With hybrid DFT (HSE06), we obtain for K<sub>6</sub>Si<sub>2</sub>H<sub>5</sub>S<sub>4</sub>Cl (I4, tetragonal) a heat of formation of -0.91 eV atom⁻¹.
With DFT (r2SCAN), we obtain for ScInS<sub>2</sub> (P6<sub>3</sub>/mmc, hexagonal) a heat of formation of -1.51 eV atom⁻¹.
Calculations on KB<sub>4</sub>C<sub>2</sub>N<sub>3</sub> (Cmcm, orthorhombic) with DFT (r2SCAN) yield a heat of formation of -0.92 eV atom⁻¹.
Calculations on Cu<sub>3</sub>AsSe<sub>2</sub>S<sub>2</sub> (C2, monoclinic) with DFT (r2SCAN) yield a heat of formation of -0.23 eV atom⁻¹.
With DFT (r2SCAN), we obtain for PaPdGa<sub>4</sub>Sn (I4/mmm, tetragonal) a heat of formation of -0.41 eV atom⁻¹.
Calculations on Ta<sub>3</sub>Si (P4<sub>2</sub>/n, tetragonal) with DFT (PBEsol) yield a heat of formation of -0.47 eV atom⁻¹. Experiment gives it a formation enthalpy of -37 kcal/mol (298 K).
With DFT (r2SCAN), we obtain for Ce<sub>2</sub>N (R-3m, rhombohedral) a heat of formation of -1.02 eV atom⁻¹.
With DFT (r2SCAN), we obtain for ScGe (Pnma, orthorhombic) a heat of formation of -0.88 eV atom⁻¹.
Calculations on TaHO<sub>2</sub> (R3m, rhombohedral) with r2SCAN+rVV10 yield a heat of formation of -1.85 eV atom⁻¹.
With DFT (r2SCAN), we obtain for VGe<sub>2</sub> (I4/mmm, tetragonal) a heat of formation of -0.08 eV atom⁻¹.
With DFT (r2SCAN), we obtain for Al2Si6C7O (Pmc21) a heat of formation of -0.56 eV atom⁻¹.
With DFT (r2SCAN), we obtain for LiTiB<sub>3</sub> (R-3m, rhombohedral) a heat of formation of -0.76 eV atom⁻¹.